formula, system, method, remark, lower limit of log10 of the uptake rate on Mo(110) over that on fluorinated SiO2 (250 °C), lower limit of log10 of the uptake rate on Mo(110) over that on fluorinated SiO2 (400 °C), lower limit of log10 of the uptake rate on Mo(110) over that on fluorinated SiO2 (550 °C), upper limit of log10 of the uptake rate on Mo(110) over that on fluorinated SiO2 (250 °C), upper limit of log10 of the uptake rate on Mo(110) over that on fluorinated SiO2 (400 °C), upper limit of log10 of the uptake rate on Mo(110) over that on fluorinated SiO2 (550 °C)
bare Mo(110) versus amorphous SiO2 with 4.1 F per nm², "initial uptake of MoCl5 after the inhibitor aniline (100 Pa; a full layer wherever it stays), precursor at 10 Pa", transition-state theory on optB88-vdW//r²SCAN+rVV10 (no better than guessing on published processes), "r2SCAN+rVV10 missed its lab check on sticking probabilities; first steps on ideal surfaces, not a film's selectivity; one patch of a glass that a learned potential made; the limits are for a further step that takes 1 s or no time; the slab has a lower form; this approach missed its lab check on selectivity", 9.8, 7.4, 6.1, 13.0, 14.1, 12.9